DFT results

[r2SCAN shifted to the HSE06 gap] hexagonal Er1 H1 Po1 (space group P-6m2): refractive index at 589 nm (across c) = 3.62, refractive index at 589 nm (along c) = 3.86
[r2SCAN+U shifted to the HSE06 gap] LuMnO3 (space group Pnma): refractive index at 589 nm (along a) = 2.40, refractive index at 589 nm (along b) = 2.28, refractive index at 589 nm (along c) = 2.52
[r2SCAN+U+rVV10 shifted to the HSE06 gap] monoclinic C2H8N2O7V2Zn2 (space group P2_1): refractive index at 589 nm (at 40° from c) = 1.89, refractive index at 589 nm (at 19° from a) = 1.91, refractive index at 589 nm (along b) = 1.96
[r2SCAN shifted to the HSE06 gap] Sr2ZrO4 (space group Pbam): refractive index at 589 nm (along a) = 1.92, refractive index at 589 nm (along b) = 1.93, refractive index at 589 nm (along c) = 1.97
[r2SCAN+rVV10 shifted to the HSE06 gap] monoclinic K2 Mg1 S6 Zr2 (space group C2/m): refractive index at 589 nm (perpendicular to the ab plane) = 2.33, refractive index at 589 nm (along a) = 2.66, refractive index at 589 nm (along b) = 2.66
[r2SCAN+U shifted to the HSE06 gap] fairfieldite (Ca2Mn(PO4)2·2H2O): refractive index at 589 nm (at 38° from a) = 1.65, refractive index at 589 nm (at 47° from b) = 1.67, refractive index at 589 nm (at 55° from b) = 1.68
[r2SCAN+rVV10 shifted to the HSE06 gap] monoclinic Cs2 Cu2 Se4 Th1 (space group C2/m): refractive index at 589 nm (nearly perpendicular to the ab plane) = 2.52, refractive index at 589 nm (along b) = 2.71, refractive index at 589 nm (at 3° from a) = 2.85
[r2SCAN+U+rVV10 shifted to the HSE06 gap] monoclinic Br6 Cs1 In2 Ti1 (space group Cm): refractive index at 589 nm (at 6° from c) = 2.24, refractive index at 589 nm (nearly perpendicular to the bc plane) = 2.40, refractive index at 589 nm (along b) = 2.88
[r2SCAN shifted to the HSE06 gap] NbO2 (space group I41/a): refractive index at 589 nm (across c) = 3.49, refractive index at 589 nm (along c) = 3.67
[r2SCAN shifted to the HSE06 gap] rhombohedral Ca2 La1 O6 Sb1 (space group R-3): refractive index at 589 nm (across c) = 1.91, refractive index at 589 nm (along c) = 1.87
[r2SCAN+rVV10 shifted to the HSE06 gap] monoclinic Cs2 Mg1 Np2 Se6 (space group C2/m): refractive index at 589 nm (perpendicular to the ab plane) = 2.24, refractive index at 589 nm (at 31° from b) = 2.50, refractive index at 589 nm (at 31° from a) = 2.53
[r2SCAN+rVV10 shifted to the HSE06 gap] monoclinic P2 S8 Te1 (space group C2/m): refractive index at 589 nm (along b) = 2.46, refractive index at 589 nm (at 30° from a) = 3.28, refractive index at 589 nm (at 48° from c) = 5.04